crystal; symmetry; functional; theoretical lowest direct bandgap [eV]; theoretical SOC-corrected band gap [eV]
Y3WO7; C2221; DFT-HSE06; 1.38; 1.34